At the DFT-r2SCAN level, Na2ZnSnS4 (I-4) shows a total magnetic moment per atom of 0.00 μ_B/atom. According to DFT-r2SCAN, the ScZr₃N₄(100) surface (Pm3̄m, cubic) has a r2SCAN E_ads(H₂O, molecular) of -0.67 eV. According to DFT-r2SCAN, Ba₂NdBiO₆ (C2/m, monoclinic) has a formation energy from the elements of -2.59 eV per atom. According to DFT-r2SCAN, Pt₂Te (P6₃/mmc, hexagonal) has a total magnetic moment per atom of 0.00 μ_B/atom.